{"formula": "reaction Pt(MeCp)(CH3)3(g) + SiH3N(CH3)2(g) → PtSi(s) + cyclo[C(CH2)CHCHCHCH](g) + CH3NCH2(g) + 3/2 C2H4(g) + 4 H2(g)", "xc": "ωB97M(2) with measured sublimation enthalpies and rev-vdW-DF2's formation energy of the solid", "remark": "the same calculation in ωB97M-V missed its lab check", "reaction enthalpy at 298 K [eV]": 1.35}
{"formula": "AlN (wurtzite), Li content 2.08% and Ti content 4.17% of cation sites", "case": "fully relaxed, single Al45Ti2LiN48 SQS", "xc": "r²SCAN+rVV10", "effective coordination number of nitrogen": 4.0, "average bond length of N [Å]": 1.892}
{"formula": "amorphous 2:1:2 indium-gallium-zinc oxide", "case": "Zn atom (bonded to 4 O; 2.38 Å from the defect) at interstitial H (charge -1; as a hydroxyl; nearest metals Zn at 2.4 Å, Ga at 2.5 Å, Ga at 2.6 Å, In at 2.8 Å and Ga at 2.8 Å)", "xc": "r²SCAN", "remark": "such values missed their lab check; a learned potential made the glass; the structure isn't a minimum in HSE06; it may ionize in a larger cell; metals trap two of the electrons, and in HSE06 such forms are almost never as stable as charge +1; includes a lasting rearrangement of the glass", "C_Q (e²qQ/h) of ⁶⁷Zn [MHz]": 27.6, "electric-field-gradient (EFG) asymmetry η": 0.84}
{"formula": "amorphous InGaZnO4 with 6.9 OH per nm²", "case": "reaction Ru(tmm)(CO)3 → Ru(tmm)(CO)2* + CO (Ru(tmm)(CO)3 = tricarbonyl(trimethylenemethane)ruthenium) at a full inhibitor layer of (dimethylamino)trimethylsilane (bound by SiMe3(NMe2) + H* → SiC3H9* + C2H7N; 3.4 per nm²), less one molecule per cell,, 1.16 nm² cell", "xc": "optB88-vdW//r²SCAN+rVV10", "remark": "not checked against measurements; one patch of a glass that a learned potential made; the slab has a lower form", "final-state energy with products adsorbed, relative to reactants at infinite separation [eV]": 1.44, "energy of the separated products relative to the separated reactants [eV]": 1.40}
{"formula": "gas-phase reaction SnCl3(OMe) → SnHCl3 + HCHO", "xc": "ωB97M(2)//PBE0-D3(BJ)", "remark": "not checked against measurements", "reaction enthalpy change, ΔH_rxn (298 K) [kJ mol⁻¹]": 104.5}
{"formula": "H-covered Si(001)-2×1, strained by +3.0% in its plane", "case": "reaction H* + H* → H2(g) (recombinative desorption) with one atom from each of two neighbouring top atoms that aren't dimerised (SiH-H and SiH-H), 2.51 nm² cell", "xc": "transition-state theory on rev-vdW-DF2//r²SCAN+rVV10", "remark": "r2SCAN+rVV10 missed its lab check on barriers; a lower path may exist", "log10(k/s⁻¹) at 400 °C": -3.9, "log10(k/s⁻¹) at 600 °C": 0.5, "log10(k/s⁻¹) at 800 °C": 3.3, "log10(k/s⁻¹) at 1000 °C": 5.2}
{"formula": "Si1 Ti1", "sg": "No. 62", "case": "freestanding 1.3 nm thick membrane with (100) surface orientation, made, 16-atomic-layer slab, both surfaces Ti-terminated, unrelaxed spacing of 0.86 Å to the subsurface Si layer, T = 300 K, transport along [001]", "xc": "r²SCAN", "remark": "not checked against measurements; very sensitive to the Fermi level", "ballistic-limit G/W [G₀/nm]": 3.00, "Sharvin conductance per unit area [×10¹⁵ S/m²]": 0.178, "ballistic conductance per unit area normalised by its bulk value": 0.769, "σ/σ_bulk in the constant relaxation time approximation with τ = τ_bulk": 0.477}
{"formula": "diamond-cubic Ge", "sg": "Fd-3m", "case": "Bi on Ge's site next to a vacancy of Ge, net spin 1 μB at charge 0 and 2 μB at charge -1", "xc": "HISS", "remark": "the spin is unsure; from an extrapolated curve; such barriers missed their lab check, and real ones can be far lower", "ΔEb for electron capture, q = 0 (classical, from potential energy curves along the configuration coordinate) [eV]": 0.64, "height of the crossing point above the initial-state minimum in the configuration coordinate diagram, hole capture at q = -1 [eV]": 0.16}
{"formula": "S⁻ formation from gaseous RuS2 by electron-induced ion-pair dissociation, leaving RuS⁺", "xc": "CCSD(T)//ωB97X-D3(BJ)", "remark": "not checked against measurements; some of this molecule's thresholds have a large triples correction; a ground state's spin is unsure", "minimum energy thermochemically required for the reaction at 0 K [eV]": 10.11}
{"formula": "amorphous SiO2 with 4.1 OH per nm²", "case": "MoOCl4 adsorbed, 1.45 nm² cell, gas at 10 Pa", "xc": "transition-state theory on optB88-vdW//r²SCAN+rVV10", "remark": "not checked against measurements; one patch of a glass that a learned potential made; the slab has a lower form", "log10 of the equilibrium fractional coverage of the molecular (non-dissociated) precursor state at 250 °C, ignoring its reactions": -5.1}
{"formula": "GaN (wurtzite), Mg content 16.7% and Ti content 16.7% of cation sites", "case": "(0001) film, 0% biaxial strain, one Ga32Mg8Ti8N48 SQS", "xc": "r²SCAN", "remark": "the same calculation in r2SCAN+rVV10 missed its lab check", "ε∞ perpendicular to c": 5.77, "electronic contribution-only relative permittivity ε∞,33, 3 ∥ c": 6.00}
{"formula": "monoclinic (P21/c) ZrO2 with Ba on 6.25% of the cation sites and compensating vacancies on 3.12% of the O sites", "case": "clamped to the polar phase's (111) plane at +2% biaxial strain, in its own lowest orientation, one quasi-random Zr30Ba2O62 cell", "xc": "r²SCAN+rVV10", "remark": "not checked against measurements", "direction-averaged clamped-strain static permittivity": 21.4, "static relative permittivity perpendicular to the film plane, strain held fixed, long axis inclined about 55° and twofold axis about 55° to the normal, the normal within the obtuse monoclinic angle": 22.6, "orientationally averaged ε∞": 4.95, "lowest principal clamped static permittivity ε^S": 18.3, "intermediate principal low-frequency dielectric constant at constant strain, ionic plus electronic": 22.7, "ε_max^S (static, largest principal value)": 23.2}
{"formula": "Ir(CO)3⁺ formation from gaseous IrCl(CO)3⁺ by neutral loss of Cl", "xc": "ωB97M-V//ωB97X-D3(BJ)", "remark": "not checked against measurements", "dissociation energy at 0 K [eV]": 2.68}
{"formula": "interstitial N2 molecule in amorphous In-Ga-Zn oxide (In:Ga:Zn = 3:2:1)", "case": "site next to a void, relaxing at q = 0 to an N2 molecule with no N–metal bonds, Fermi level at the CBM, referenced to gas-phase N2", "xc": "HSE06 (relaxed in HSE06)", "remark": "a learned potential made the glass; not checked against measurements; without dispersion; one site in one model", "formation energy in charge state 0 [eV]": 1.41}
{"formula": "amorphous ternary oxide containing gallium and zinc in a mole ratio of 1 to 2", "case": "O atom (bonded to 1 Ga and 3 Zn; 3.32 Å from the defect) at an O vacancy (charge +2; the missing O was bonded to 2 Ga and 2 Zn; nearest metals Ga at 2.1 Å, Zn at 2.4 Å, Zn at 2.8 Å, Ga at 3.0 Å and Zn at 3.4 Å)", "xc": "r²SCAN", "remark": "such values missed their lab check; a learned potential made the glass; includes a lasting rearrangement of the glass", "¹⁷O quadrupole coupling constant (C_Q) [MHz]": 2.52, "electric-field-gradient (EFG) asymmetry η": 0.24}
{"formula": "gas-phase reaction IrCp(CO)(PF3) → IrCp(PF3) + CO", "xc": "a collision-limit estimate on CCSD(T)//PBE0-D3(BJ)", "remark": "not checked against measurements", "maximum possible log10 k∞ at 200 °C, k∞ in s⁻¹": -13.7, "maximum possible log10 k∞ at 300 °C, k∞ in s⁻¹": -8.1, "maximum possible log10 k∞ at 400 °C, k∞ in s⁻¹": -4.1}
{"formula": "Mo1 Si2", "sg": "No. 139", "case": "freestanding 0.78 nm thick membrane with (001) surface orientation, made, 6-atomic-layer slab, both surfaces Si-terminated, unrelaxed spacing of 1.29 Å to the subsurface Mo layer, T = 300 K, transport along [010]", "xc": "PBEsol + non-self-consistent spin-orbit coupling on rescaled r²SCAN geometries", "remark": "not checked against measurements; very sensitive to the Fermi level", "ballistic-limit G/W [G₀/nm]": 3.79, "Sharvin conductance per unit area [×10¹⁵ S/m²]": 0.377, "ballistic conductance per unit area normalised by its bulk value": 3.22, "σ/σ_bulk in the constant relaxation time approximation with τ = τ_bulk": 2.34}
{"formula": "OH⁻ formation from gaseous AsH(OH) by electron-induced ion-pair dissociation, leaving AsH⁺", "xc": "B2GP-PLYP-D3(BJ)//ωB97X-D3(BJ)", "remark": "not checked against measurements", "minimum energy thermochemically required for the reaction at 0 K [eV]": 10.99}
{"formula": "Cu2 Ge2 Y1", "sg": "No. 139", "case": "crystal structure from r2SCAN", "xc": "HSE", "vF (Fermi-surface average) [×10⁵ m/s]": 9.76}
{"formula": "Al1 As1", "sg": "No. 216", "case": "substitutional P on the As site at the (111) intrinsic stacking fault, defect charge of 0", "xc": "PBEsol on r²SCAN geometries", "remark": "not checked against measurements", "segregation energy at the site closest to the fault plane (negative = bound) [eV]": 0.004, "E_seg at the most stable site near the fault, negative for binding [eV]": 0.001}
{"formula": "TiN", "sg": "Fm-3m", "case": "(332) surface, unreconstructed, vicinal to N-ended (111), lowest-energy edge termination in PBEsol at midway chemical potentials, whose least coordinated atom is N with 3 neighbours, with 0.67 fewer N atoms per period than the crystal and its terraces would have", "xc": "r²SCAN+rVV10 on rescaled PBEsol geometries", "remark": "not checked against measurements", "work function φ [eV]": 5.63, "observed": "TiN (Fm-3m): work function = 3.74 eV (approximate value)"}
{"formula": "cubic BAs", "sg": "F-43m", "case": "Sb on As's site, in the growth that favours it most, with chemical potentials relative to the elements of 0 eV for Sb and 0 eV for As", "xc": "r²SCAN with HSE06 band edges", "remark": "not checked against measurements", "charge-state 0 formation energy (EF at the VB maximum) [eV]": 1.31, "defect formation enthalpy with the Fermi energy at midgap [eV]": 1.31}
{"formula": "the gas-phase dissociative electron attachment e⁻ + IrF3Cl → IrF3 + Cl⁻", "xc": "B2GP-PLYP-D3(BJ)//ωB97X-D3(BJ)", "remark": "not checked against measurements", "minimum energy thermochemically required for the reaction at 0 K [eV]": -0.62}
{"formula": "gas-phase electron-impact dissociative ionization e + C2F5CH=CH2 → F⁺ + CF3CFCHCH2 + 2e", "case": "parent molecule: 3,3,4,4,4-pentafluoro-1-butene", "xc": "ωB97M-V//ωB97X-D3(BJ)", "minimum energy thermochemically required for the reaction at 0 K [eV]": 21.86}